Ba4ZnBi5 (C2/m); GGA-PBEsol; mean distance from Zn to its 3 nearest neighbours 2.900 Å; mean distance from Bi to its 3 nearest neighbours 3.261 Å